Simulation summary

La2O2Se (space group P-3m1, #164) by PBE (remark: doubtful: it includes the strain energy of another functional's geometry) → E_form -3.04 eV/atom
CsSrCl3 (space group P1, #1) by PET-OMat-S+D3(BJ) (machine-learned potential) → E_form -2.58 eV/atom